| Formula | Symmetry | Functional | Remark | Formation energy [eV per atom] |
|---|---|---|---|---|
| calcium platinum silver germanide CaPtAgGe2 | I-4m2 | hybrid DFT (HSE06) | - | -0.5 |
| ordered Cd0.75Zn0.25O | P-43m | DFT (r2SCAN) | - | -1.3 |
| In2Al2P3Sb | Cm | DFT (PBEsol) | - | -0.3 |
| In2Ga2As3Sb | Cmm2 | DFT (r2SCAN) | - | -0.3 |
| Ti2NbMoSi4 | Pmm2 | DFT (LDA) | doubtful: it includes the strain energy of another functional's geometry | -0.4 |
| Zr3P2O3 | Cmcm | DFT (PBEsol) | - | -2.1 |
| lead tin sulfide PbSnS2 | Amm2 | rVV10 | - | -0.6 |
| MnNiPdO6 | P312 | DFT (LDA) | doubtful: it includes the strain energy of another functional's geometry | -1.1 |
| GaAl2B2N5 | Cm | MS1 | doubtful: it includes the strain energy of another functional's geometry | -0.9 |
| Sc2OSeF2 | R-3m | DFT (PBEsol) | - | -3.1 |
| YAgCuIn intermetallic | F-43m | hybrid DFT (HSE06) | doubtful: it includes the strain energy of another functional's geometry | -0.4 |
| Mg3Y6Al2In intermetallic | Immm | DFT (PBEsol) | - | -0.3 |
| Ba3Mg3Sb2AsH3 | R3 | PET-MAD-S 1.6 (machine-learned potential) | - | -0.9 |
| sodium thorium bromide Na2ThBr6 | P-31m | vdW-DF2 | - | -2.0 |
| cesium aluminum silicide CsAlSi | P6_3/mmc | DFT (r2SCAN) | - | -0.1 |
| TiCr3N4 | Pm-3m | AM05 | not the ground state; doubtful: it includes the strain energy of another functional's geometry | -1.0 |
| LuAlSi2O7 | C2 | DFT (r2SCAN) | - | -3.3 |
| K2CsNbO4 | I-4 | DFT (LDA) | doubtful: it includes the strain energy of another functional's geometry | -2.4 |
| MoSTe | P-6m2 | r²SCAN+rVV10 | - | -0.6 |
| Sn3As2Se5S | P1 | DFT (r2SCAN) | - | -0.2 |
| cobalt silicide Co3Si | Pm-3m | DFT (PBEsol) | - | -0.3 |
| TaNbMoNi intermetallic | F-43m | DFT (r2SCAN) | - | -0.1 |
| D03 Mg3Y | - | vdW-DF | - | -0.1 |
| BAl3N3P | Amm2 | DFT (PBEsol) | - | -1.0 |